RhPt₂Sn₄(101̄1) in R3̄m, no. 166 (t_film = 10.9 Å) was studied in mBEEF, where its work function Φ equals 4.47 eV.

ordered Mg₀.₅Cd₀.₅S(010) in Cm, no. 8 (t_film = 8.1 Å) was studied in PET-MAD-S 1.6 (machine-learned potential), where its surface energy equals 0.56 J m-2.